DFT results

When NH4H2PO4 (I-42d) is measured, the density is 1.803 g/cm³ (298 K).
Q: What does r2SCAN+rVV10 give for orthorhombic NH4H2PO4 [P212121]?
A: The E_above_hull is 15 meV/atom, the cohesive energy (E_coh) is 4.09 eV per atom and the ρ_calc is 1.65 g/cm³.